We ran r2SCAN meta-GGA on Ru₂GdB₂ (Fddd) and found that its DOS(EF) is 0.31 per eV per atom.
When Y3CBiN (P-3m1) is calculated with r2SCAN meta-GGA, the DOS(EF) is 0.31 per eV per atom.
When In₂PdMg₂ (I4₁/amd) is calculated with r2SCAN meta-GGA, the DOS(EF) is 0.38 per eV per atom.
When Al₅La (P6/mmm) is calculated with r2SCAN meta-GGA, the DOS(EF) is 0.49 per eV per atom.
When Cr₂VB₆ (P6/mmm) is calculated with r2SCAN meta-GGA, the DOS(EF) is 0.27 per eV per atom.
When In₃CuZr₂ (Cm) is calculated with r2SCAN meta-GGA, the DOS(EF) is 0.27 per eV per atom.
When Fe₃Sc₂Si₅ (P4/mnc) is calculated with r2SCAN meta-GGA, the DOS(EF) is 0.36 per eV per atom.
When La3Rh4Si4 (I-43m) is calculated with r2SCAN meta-GGA, the DOS(EF) is 0.89 per eV per atom.
We ran r2SCAN meta-GGA on Co₅CrP (P4/mmm) and found that its DOS(EF) is 0.74 per eV per atom.
We ran r2SCAN meta-GGA on Sc2IrPtGa4 (Amm2) and found that its DOS(EF) is 0.49 per eV per atom.
We ran r2SCAN meta-GGA on Ga₂CoZr₂ (C2/m) and found that its DOS(EF) is 0.60 per eV per atom.
We ran r2SCAN meta-GGA on Hf (Im-3m) and found that its DOS(EF) is 1.79 per eV per atom.
We ran r2SCAN meta-GGA on Ta15W (Pm-3m) and found that its DOS(EF) is 1.20 per eV per atom.
We ran r2SCAN meta-GGA on Al₈PdIr₂ (Immm) and found that its DOS(EF) is 0.23 per eV per atom.
We ran r2SCAN meta-GGA on Pt₆RuNi (C2/m) and found that its DOS(EF) is 1.07 per eV per atom.
We ran r2SCAN meta-GGA on Bi₂AgPd₈ (C2/m) and found that its DOS(EF) is 0.39 per eV per atom.
We ran r²SCAN+rVV10 on Sr4TlSb3O (I4/mcm) and found that its DOS(EF) is 0.16 per eV per atom.
When CoMnZrHf (F4̄3m) is calculated with r2SCAN meta-GGA, the DOS(EF) is 0.39 per eV per atom.
We ran r2SCAN meta-GGA on Zr₃Sc (P6₃/mmc) and found that its DOS(EF) is 0.70 per eV per atom.
When Ga₃CuRh₄La₂ (P4̄m2) is calculated with r2SCAN meta-GGA, the DOS(EF) is 0.46 per eV per atom.
We ran r²SCAN+U on Cr₅O₈ (C2/m) and found that its DOS(EF) is 0.42 per eV per atom.
We ran r²SCAN+rVV10 on SnAuLaS (R3̄m) and found that its DOS(EF) is 0.25 per eV per atom.
When FeInZrSe3 (Cmcm) is calculated with r2SCAN meta-GGA, the DOS(EF) is 0.24 per eV per atom.
We ran r2SCAN meta-GGA on Ca2LaCo4Ga2 (C2/m) and found that its DOS(EF) is 0.51 per eV per atom.